DFT results

We ran DFT (r2SCAN) on zinc tin trioxide (ZnSnO3) [Pnma, orthorhombic] and found that its nearest neighbours (Zn–O) is 2.00 Å and its nearest neighbours (Sn–O) is 2.03 Å.

We ran DFT (r2SCAN) on BaMgPtAg intermetallic [R3m, rhombohedral] and found that its nearest neighbours (Mg–Pt) is 2.70 Å, its nearest neighbours (Mg–Ag) is 2.78 Å and its nearest neighbours (Ba–Ag) is 3.34 Å.

We ran r2SCAN+rVV10 on BaILaO2 [P21/m, monoclinic] and found that its nearest neighbours (La–O) is 2.22 Å, its nearest neighbours (Ba–O) is 2.53 Å and its nearest neighbours (La–I) is 3.55 Å.

We ran DFT (r2SCAN) on rubidium iron neptunium nitride (RbFeNpN3) [P-1, triclinic] and found that its nearest neighbours (Fe–N) is 1.87 Å, its nearest neighbours (Np–N) is 2.00 Å and its nearest neighbours (Rb–N) is 3.08 Å.

We ran DFT (r2SCAN) on Ni2Pt6Sn [C2/m] and found that its nearest neighbours (Ni–Pt) is 2.60 Å and its nearest neighbours (Pt–Sn) is 2.67 Å.

We ran DFT (r2SCAN) on BrNbSe [R3m, rhombohedral] and found that its nearest neighbours (Nb–Se) is 2.52 Å and its nearest neighbours (Nb–Br) is 2.83 Å.

When zinc protactinium iodide (Zn2PaI8) [C2/m, monoclinic] is calculated with r2SCAN+rVV10, the nearest neighbours (Zn–I) is 2.61 Å and the nearest neighbours (Pa–I) is 2.94 Å.

We ran r2SCAN+rVV10 on C9H10N2O4S [P21, monoclinic] and found that its nearest neighbours (H–N) is 1.01 Å, its nearest neighbours (C–H) is 1.08 Å, its nearest neighbours (C–O) is 1.23 Å, its nearest neighbours (C–C) is 1.37 Å and its nearest neighbours (C–S) is 1.71 Å.

We ran DFT (r2SCAN) on ThIr2Zn2 intermetallic [P4/mmm, tetragonal] and found that its nearest neighbours (Ir–Zn) is 2.56 Å and its nearest neighbours (Th–Ir) is 3.10 Å.

When AuI3 [P-1] is calculated with r2SCAN+rVV10, the nearest neighbours (Au–I) is 2.63 Å.

When scandium copper germanide (ScCu3Ge2) [C2/m, monoclinic] is calculated with DFT (r2SCAN), the nearest neighbours (Cu–Ge) is 2.40 Å, the nearest neighbours (Cu–Cu) is 2.46 Å and the nearest neighbours (Sc–Cu) is 2.80 Å.

We ran DFT (r2SCAN) on Co2IrRuTa2Zn2 [P-4m2, tetragonal] and found that its nearest neighbours (Co–Zn) is 2.62 Å, its nearest neighbours (Ru–Zn) is 2.62 Å, its nearest neighbours (Ta–Co) is 2.62 Å and its nearest neighbours (Ta–Ir) is 2.63 Å.

When Ba5PdAg2 intermetallic [C2/c, monoclinic] is calculated with DFT (r2SCAN), the nearest neighbours (Ba–Pd) is 3.12 Å and the nearest neighbours (Ba–Ag) is 3.40 Å.

When copper silicide (Cu13Si2) [P-1, triclinic] is calculated with DFT (r2SCAN), the nearest neighbours (Cu–Si) is 2.46 Å and the nearest neighbours (Cu–Cu) is 2.48 Å.

We ran r2SCAN+rVV10 on La2Ni2I [P-6m2] and found that its nearest neighbours (Ni–Ni) is 2.37 Å, its nearest neighbours (La–Ni) is 3.00 Å and its nearest neighbours (La–I) is 3.49 Å.

When As2Ba6PTe [P21/c, monoclinic] is calculated with r2SCAN+rVV10, the nearest neighbours (Ba–P) is 3.07 Å, the nearest neighbours (Ba–As) is 3.32 Å and the nearest neighbours (Ba–Te) is 3.33 Å.

When Ba7Sr [Fm-3m] is calculated with DFT (r2SCAN), the nearest neighbours (Ba–Ba) is 4.53 Å and the nearest neighbours (Ba–Sr) is 4.53 Å.

When lithium plutonium zirconium sulfide (LiPuZrS4) [Imma, orthorhombic] is calculated with DFT (r2SCAN), the nearest neighbours (Li–S) is 2.47 Å, the nearest neighbours (Zr–S) is 2.56 Å and the nearest neighbours (Pu–S) is 2.76 Å.

When NbAu2Zn3 intermetallic [P4/mmm, tetragonal] is calculated with DFT (r2SCAN), the nearest neighbours (Au–Zn) is 2.75 Å and the nearest neighbours (Nb–Zn) is 2.83 Å.

We ran r2SCAN+rVV10 on rubidium bromide (Rb6Br5) [C2/m, monoclinic] and found that its nearest neighbours (Rb–Br) is 3.43 Å.

When neodymium palladium oxide (Nd4PdO7) [P-1, triclinic] is calculated with DFT (r2SCAN), the nearest neighbours (Pd–O) is 2.03 Å and the nearest neighbours (Nd–O) is 2.31 Å.

When americium ruthenium oxide (Am2Ru2O7) [Fd-3m, cubic] is calculated with DFT (r2SCAN), the nearest neighbours (Ru–O) is 2.02 Å and the nearest neighbours (Am–O) is 2.23 Å.

We ran DFT (r2SCAN) on Ca3Mg3InGa2 intermetallic [P-62m, hexagonal] and found that its nearest neighbours (Mg–In) is 2.95 Å, its nearest neighbours (Mg–Ga) is 2.97 Å and its nearest neighbours (Ca–Ga) is 3.17 Å.

When ZrTaIr2 intermetallic [Amm2, orthorhombic] is calculated with DFT (r2SCAN), the nearest neighbours (Zr–Ir) is 2.66 Å and the nearest neighbours (Ta–Ir) is 2.71 Å.

We ran DFT (r2SCAN) on lithium scandium titanium selenide (Li3Sc3TiSe8) [R-3m, rhombohedral] and found that its nearest neighbours (Ti–Se) is 2.60 Å, its nearest neighbours (Sc–Se) is 2.70 Å and its nearest neighbours (Li–Se) is 2.75 Å.

When ScMn6Ge6 [P6/mmm] is calculated with DFT (r2SCAN), the nearest neighbours (Mn–Ge) is 2.50 Å, the nearest neighbours (Ge–Ge) is 2.61 Å and the nearest neighbours (Sc–Ge) is 2.74 Å.

When ScRhZn2 intermetallic [Pmmn, orthorhombic] is calculated with DFT (r2SCAN), the nearest neighbours (Zn–Zn) is 2.65 Å, the nearest neighbours (Rh–Zn) is 2.68 Å and the nearest neighbours (Sc–Rh) is 2.73 Å.

When five-layer Aurivillius Bi4Ca2O18Ti5 is calculated with DFT (r2SCAN), the nearest neighbours (Ti–O) is 1.76 Å, the nearest neighbours (Bi–O) is 2.19 Å and the nearest neighbours (Ca–O) is 2.34 Å.

When RhPuF6 [R-3] is calculated with DFT (r2SCAN), the nearest neighbours (Rh–F) is 1.99 Å and the nearest neighbours (Pu–F) is 2.28 Å.

We ran r2SCAN+rVV10 on actinium rhodium bromide (AcRhBr) [R-3m, rhombohedral] and found that its nearest neighbours (Rh–Rh) is 2.55 Å, its nearest neighbours (Rh–Ac) is 3.19 Å and its nearest neighbours (Ac–Br) is 3.21 Å.

We ran r2SCAN+rVV10 on Cs3NaU2Te6 [C2/m] and found that its nearest neighbours (U–Te) is 3.07 Å, its nearest neighbours (Na–Te) is 3.25 Å and its nearest neighbours (Cs–Te) is 3.71 Å.

We ran r2SCAN+U on potassium neptunium tantalum oxide (K2NpTaO6) [Fm-3m, cubic] and found that its nearest neighbours (Ta–O) is 1.99 Å, its nearest neighbours (Np–O) is 2.15 Å and its nearest neighbours (K–O) is 2.93 Å.